Crystal & Symmetry & Method & Absorption of a small sphere in water (400 to 700 nm) [μm²/μm³] & Absorption of a small sphere in water (700 to 1350 nm) [μm²/μm³] \\
\hline
Ca4RuIn & C2/c & r²SCAN & 26 & 5.9 \\
ZnF₃ & R3̄c & r²SCAN & 59 & 18 \\
TaNiPt₄ & Cmmm & r²SCAN & 9.3 & 3.4 \\
half-Heusler MgAuSn & F-43m & r²SCAN & 21 & 4.6 \\
Ti₃SiCN & P3̄m1 & r²SCAN & 16 & 4.2 \\
Ti₃Ru₄Zn & P4/mmm & r²SCAN & 6.9 & 4.5 \\
CsYbS2 & R-3m & r2SCAN+rVV10 & 2.7 & 3.3 \\
La2Pd3Zn4Sn & P-4m2 & r²SCAN & 22 & 5.3 \\
SrAu7In2Si2 & C2/m & r²SCAN & 17 & 4.4 \\
Y₅HfAs₆ & C2/m & r²SCAN & 11 & 4.4 \\
RuSb₄ & C2/c & r2SCAN+rVV10 & 7.3 & 2.1 \\
MnCo2ZnN & P4/mmm & r²SCAN & 16 & 6.1 \\
LaIrIn₂Te & P4/mmm & r2SCAN+rVV10 & 7.5 & 2.5 \\
Nb4NiRh4 & I4/mmm & r²SCAN & 7.6 & 3.3 \\
TiAl5 & P6322 & r²SCAN & 9.6 & 3.4 \\
YMg2Sn2 & P4/mmm & r²SCAN & 17 & 5.6 \\
CaMg₂Ge & P4/nmm & r²SCAN & 13 & 7.4 \\
Y₂Ga₃Sn & Pmm2 & r²SCAN & 14 & 3.1 \\
LaCuAg₂ & C2/c & r²SCAN & 20 & 6.8 \\
Cu3Au-type HfRh₃ & - & r²SCAN & 12 & 3.4 \\
Sr₂Ni₃Ge₂ & Pmma & r²SCAN & 26 & 5.7 \\
ScMoGe & P4/nmm & r²SCAN & 13 & 4.3 \\
YInPo₂ & R3̄m & r2SCAN+rVV10 & 5.3 & 0.22 \\
CePd₂Si₂ & I4/mmm & r²SCAN & 25 & 5.5 \\
Hf₂CuN & Cmcm & r²SCAN & 18 & 4.8 \\
Sc4GeSbTe2 & P2/m & r²SCAN & 14 & 4.7 \\
SrAcPt₂ & Amm2 & r²SCAN & 14 & 8.3 \\
AuInSb & P3m1 & r2SCAN+rVV10 & 7.6 & 2.4 \\
Mg₈Zn₂Al & Immm & r²SCAN & 6.2 & 2.3 \\
SrPdAuGa2 & P4/nmm & r²SCAN & 27 & 4.0 \\
SrPd₂Al₃ & P6/mmm & r²SCAN & 27 & 4.3 \\
Y₇In₃N₂ & Cmmm & r²SCAN & 17 & 4.1 \\